Within r²SCAN, neutral antisite In on the Te sublattice (next to 2 Bi and 4 In) in Bi1 In3 Te4 [#139] (32-atom cell, chemical potentials of the pure elements) is found to have a formation energy of 0.58 eV.